Computed values

Crystal & Space group & System & Method & Hole deformation potential [eV] \\
\hline
sodium zinc tin germanide Na$_2$ZnSn$_4$Ge & Cc, no. 9 & temperature: 600, bands: hse06, carriers: holes, doping: 19 & strained cells' levels (r2SCAN, without spin-orbit coupling) & 0.9 \\
CuAgAsP3 & P21/c & - & strained cells' levels (r2SCAN, without spin-orbit coupling) & 2.7 \\
cesium copper oxide CsCuO & Cmcm, no. 63 & temperature: 600, bands: hse06, carriers: holes, doping: 19 & strained cells' levels (r2SCAN, without spin-orbit coupling) & 2.2 \\
molybdenum ditelluride & R$\bar{3}$m, no. 166 & temperature: 600, bands: hse06, carriers: holes, doping: 19 & strained cells' levels (r2SCAN, without spin-orbit coupling) & 2.9 \\
barium magnesium mercury antimonide BaMgHgSb$_2$ & Pnma, no. 62 & temperature: 600, bands: hse06, carriers: holes, doping: 19 & strained cells' levels (r2SCAN, without spin-orbit coupling) & 2.5 \\
In4S3 & Pnnm & temperature: 900, bands: hse06, carriers: holes, doping: 19 & strained cells' levels (r2SCAN, without spin-orbit coupling) & 2.6 \\
HgAsP & Pna21 & temperature: 600, bands: hse06, carriers: holes, doping: 19 & strained cells' levels (r2SCAN, without spin-orbit coupling) & 2.2 \\
Bi$_2$Ca$_7$Ge$_2$ & R$\bar{3}$m, no. 166 & temperature: 900, bands: hse06, carriers: holes, doping: 19 & strained cells' levels (r2SCAN, without spin-orbit coupling) & 2.5 \\
Cu$_2$HgSiTe$_4$ & Pmn2$_1$, no. 31 & temperature: 600, bands: hse06, carriers: holes, doping: 19 & strained cells' levels (r2SCAN, without spin-orbit coupling) & 2.5 \\
SrNb2Se4 & Pbcm & temperature: 600, bands: hse06, carriers: holes, doping: 19 & strained cells' levels (r2SCAN, without spin-orbit coupling) & 2.8 \\
cesium mercury scandium telluride CsHgScTe$_3$ & Cmcm, no. 63 & temperature: 300, bands: hse06, carriers: holes, doping: 19 & strained cells' levels (r2SCAN, without spin-orbit coupling) & 2.5 \\
indium gallium aluminum nitride InGa$_{18}$AlN$_{20}$ & Pmm2, no. 25 & temperature: 300, bands: hse06, carriers: holes, doping: 19 & strained cells' levels (r2SCAN, without spin-orbit coupling) & 2.8 \\